First-principles data

## In2GaAlO6 (Cm, no. 8), -2.4% [100] uniaxial strain
MACE-MPA-0 (machine-learned potential) results
E_strain: 2.046 meV atom⁻¹
uniaxial tensile stress (negative in compression): -2.245 GPa

## Ba2SnPbO6 (P4/mmm, no. 123)
LDA results
remark: doubtful
density of states N(E) averaged over approximately E_F ± 0.2 eV: 0.056 states/eV per atom

## CaBaTi2O6 (P4mm, no. 99)
GGA-PBEsol results
remark: doubtful
c-axis lattice parameter: 7.917 Å

## rutile titanium(IV) oxide (P4_2/mnm, no. 136), ε = +2% along [100], all other strain components zero
GW (G0W0 from PBE) results
theoretical energy gap: 3.14 eV
expt.: unstrained TiO2 (rutile, P42/mnm): band gap = 3.03 eV